Formula & Symmetry & Case & Method & Remark & Result \\
\hline
SnGaIr2Ba & P4/nmm & (100) face, film thickness 8.9 Å & DFT-r2SCAN & - & average distance from each atom to its closest neighbor 2.690 angstrom; z_max − z_min of the slab's atomic positions 7.311 angstrom; minimum nearest-neighbour distance 2.462 angstrom \\
Pt3Si & Pnma & Al substituting for Si, 1 in 8 & DFT-HSE06 & - & ΔE_sub -0.55 eV \\
NiNb2Ge2 & C2/m & - & r2SCAN+rVV10 & - & density of electronic states g(E) within roughly 0.2 eV on either side of the Fermi level 0.267 states/eV per atom \\
PbMgF6 & R-3 & indium replacing lead (InPb), site fraction 1/4 & DFT-HSE06 & - & net magnetic moment of the simulation cell (spin only) 1 μ_B \\
BeSe8 & P1 & distant dopant pair & rev-vdW-DF2 & - & calculated widest DOS gap near the Fermi level EF 0.456 eV; calculated ε(lowest unoccupied) − ε(highest occupied) 0.456 eV \\
SnCu3 & P63/mmc & - & DFT-HSE06 & - & density of electronic states g(E) within roughly 0.2 eV on either side of the Fermi level 0.207 states/eV per atom \\
InAg2 & Pnma & (010) face, film thickness 4.2 Å & HISS & - & WF 4.19 eV \\
CrNa2F4 & P21/c & (010) face, film thickness 14.0 Å & vdW-DF-C09 & - & magnetic moment 0.57 μ_B/atom \\
hexagonal cesium vanadium trichloride & P63/mmc & - & HISS & not the ground state & magnetic moment 0.60 μ_B/atom \\
Ta2CoSi2 & C2/m & (100) surface, 16.8 Å film & optPBE-vdW & - & calculated bandgap 0.00 eV \\
KHTeOF4 & P21 & neutral vacancy on the fluorine sublattice (VF) (site 3 of 4), 32-atom cell, μi = μi(pure element) & TM & doubtful: it includes the strain energy of another functional's geometry & formation energy E_f 4.56 eV \\
SnMg7 & I4/mmm & indium replacing tin (InSn), site fraction 1/9 & DFT-PBEsol & - & ΔE_sub 0.23 eV \\
La8P4SeS2 & C2/m & - & DFT-HSE06 & - & mean atomic volume 28.5 Å³ per atom \\
NiIrCa2O6 & C2/m & platinum replacing iridium (PtIr), site fraction 1/4 & DFT-r2SCAN & - & lattice parameter a 9.411 angstrom; b-axis length 5.390 angstrom; c 5.468 angstrom; average nearest-neighbor distance at the 6-coordinate dopant site 1.994 angstrom; change in average atomic volume -0.007 % \\
Zn9Pt2Sc3 & C2/m & neutral vacancy on the zinc sublattice (VZn) (8-fold site), 28-atom cell, μi = μi(pure element) & DFT-r2SCAN & - & formation energy E_f 0.96 eV \\
Ta2MnF12 & P-1 & - & r2SCAN+rVV10 & - & lattice parameter a 4.989 angstrom; b-axis length 5.456 angstrom; c 8.722 angstrom; D_calc 5.277 g/cm3; average distance from each atom to its closest neighbor 1.917 angstrom; avg. interlayer spacing 8.326 angstrom \\